First-principles data

Crystal & Case & Functional & Remark & min. O-La bond distance [Å] & d$_{max}$(O–La) [Å] \\
\hline
hydroxylated hexagonal La2O3(0001), with 10.0 OH per nm² & surface O atom (bonded to 4 La; 3.4 Å below the adsorbate-free surface's top heavy atom) beside reacted SiCl4 (split into Cl3Si (on O) and Cl (on La)), coverage 0.83 per nm² & r2SCAN+rVV10 & one of several forms of this termination; the surface is metastable, as it has a lower form; other products may be lower & 2.52 & 2.77 \\